{"formula": "Zr2SnSiO8", "sg": "I-4m2", "case": "-1% biaxial strain in the (001) plane", "xc": "HSE06@PBE", "computed minimum direct band gap [eV]": 5.225}
{"formula": "Bi2Te3 (bismuth(III) telluride)", "case": "free-standing 2D crystal, uniaxial strain εxx = +2%, x ∥ shortest lattice vector", "xc": "PBEsol", "computed minimum direct band gap [eV]": 1.113}